Calculated properties

Compound; Symmetry; Case; Functional; Band gap by G0W0 from HSE06 with spin-orbit coupling [eV]; Splitting of the conduction edge between the spins by G0W0 from HSE06 with spin-orbit coupling [eV]; Margin from the conduction edge up to the lowest empty d level by G0W0 from HSE06 with spin-orbit coupling [eV]
iron molybdenum oxide (FeMo3O6); Pc; start: HSE06; spin-polarised G0W0@HSE06 (with PBEsol+U's spin-orbit coupling added); 1.56; 1.08; 0.00